Computed values

Formula, Space group, Theory, Spin polarization of the current [%]
BiCu2O3, C2/m, r²SCAN+U, 100
orthorhombic Am4O3Br4, Pmm2, r²SCAN+rVV10, 100
RbYbInSe3, Cmcm, r²SCAN+rVV10, 14
orthorhombic YTi2O5, Pmmn, r²SCAN+U, 100
trigonal Ba2CuZnO2Se2, P3m1, r²SCAN, -58
Rb2AgCl2F2, I4/mmm, r²SCAN, -100
monoclinic Cs5Ce2F12, C2/m, r²SCAN+U, 100
tetragonal Sr2MnO3Cl, P4/nmm, r²SCAN+U, 100